{"formula": "clean W(110) vs. amorphous SiO2 with 4.1 OH/nm²", "case": "initial uptake of HfCl4 after the inhibitor 3-hexyne (100 Pa; a full layer wherever it stays), 10 Pa precursor partial pressure", "xc": "transition-state theory on optB88-vdW//r²SCAN+rVV10 (no better than guessing on published processes)", "remark": "r2SCAN+rVV10 missed its lab check on sticking probabilities; first steps on ideal surfaces, not a film's selectivity; one patch of a glass that a learned potential made; the limits are for a further step that takes 1 s or no time; the slab has a lower form; this approach missed its lab check on selectivity; uptake on W(110) may be too low", "lower estimate of log10 of the relative uptake rate, W(110) vs. SiO2, at T = 150 °C": -28.8, "lower estimate of log10 of the relative uptake rate, W(110) vs. SiO2, at T = 250 °C": -26.7, "lower estimate of log10 of the relative uptake rate, W(110) vs. SiO2, at T = 350 °C": -25.2, "log10(uptake rate on W(110) / uptake rate on SiO2) at 150 °C, upper limit": -19.6, "log10(uptake rate on W(110) / uptake rate on SiO2) at 250 °C, upper limit": -16.8, "log10(uptake rate on W(110) / uptake rate on SiO2) at 350 °C, upper limit": -14.9}